Computed values

| Crystal | Space group | Method | Shear modulus [GPa] | Young's modulus [GPa] |
|---|---|---|---|---|
| Fe2ScSi2 | Pbcm | DFT (r2SCAN) | 114 | 272 |
| Nb3Si2 | P4/mbm | DFT (r2SCAN) | 121 | 303 |